optB88-vdW//rev-vdW-DF2 predicts that the reaction HCOOH* → HCOO* + H* on Ru(0001) precovered with 1.9 chd per nm² (1.59 nm² cell, chd: 1,3-cyclohexadiene) (remark: the same calculation in rev-vdW-DF2 missed its lab check on clean surfaces' barriers; the clean surface's cell may differ in width) has a ΔETS relative to the clean surface (gas-phase reference for both) of -0.16 eV.
r2SCAN+rVV10//rev-vdW-DF2 gives SiH2I2* → SiH2I* + I* on Si-terminated PtSi(011) (b < a < c) with 15.8 Si nm⁻² preadsorbed (1.58 nm² cell) (remark: the same calculation in rev-vdW-DF2 missed its lab check on clean surfaces' barriers; the search may have missed a lower arrangement of the layer; it binds differently on the clean surface) a ΔETS relative to the clean surface (gas-phase reference for both) of 0.19 eV.
optB88-vdW//rev-vdW-DF2 gives CH3CH2I* → CH2CH2I* + H* on Ir(111) precovered with 1.9 hfac nm⁻² (1.61 nm² cell, hfac: hexafluoroacetylacetonate) (remark: the same calculation in rev-vdW-DF2 missed its lab check on clean surfaces' barriers; the clean surface's cell may differ in width) a ΔETS relative to the clean surface (gas-phase reference for both) of 0.42 eV.
rev-vdW-DF2 gives CH3CH2OH(ads) → CH3CH2O(ads) + H(ads) on Mo(110) at a (CH3)3CN precoverage of 2.9 nm⁻² (1.75 nm² cell) (remark: this method missed its lab check on clean surfaces' barriers; the clean surface's cell may differ in width) a ΔETS relative to the clean surface (gas-phase reference for both) of 0.43 eV.